{"formula": "cubic CaFe3O4", "sg": "Pm-3m", "xc": "DFT-HSE06", "maximum spin magnetic moment on a single atom [μB]": 3.650}